## ordered Ba1.5Sr0.5C3 in Cm
DFT-HSE06 results
calculated band gap: 1.13 eV

## Nb2Ge in P-62m
DFT-r2SCAN results
calculated band gap: 0.00 eV
measured: Nb2Ge (phase not stated): band gap 0 eV (a metal, no gap)

## 3C-SiC in F-43m
DFT-HSE06 results
calculated band gap: 2.22 eV
measured: band gap 2.3 eV (β, sphalerite, 298 K)

## MnKS2 in I-4m2
DFT-HSE06 results
calculated band gap: 0.00 eV

## BeAu2O3(OH)F in Cmcm
DFT-HSE06 results
calculated band gap: 3.12 eV

## SnHf3O8 in P2/c
DFT-r2SCAN results
calculated band gap: 4.75 eV

## stannite-type SnZnCu2S4
r2SCANh results
calculated band gap: 1.05 eV

## Rb3Ba5TiNb2VO17 in P1
an optimally tuned hybrid with spin-orbit coupling results
calculated band gap: 5.83 eV

## WZr8Hf7O32 in I-42m
DFT-HSE06 results
calculated band gap: 2.82 eV

## Ta5C4N in I4/m
DFT-r2SCAN results
calculated band gap: 0.00 eV

## Cu2Mg2Sr2BaAs2P2 in P-31m
DFT-HSE06 results
calculated band gap: 1.15 eV

## WLa2O6 in C2/c
DFT-HSE06 results
calculated band gap: 4.40 eV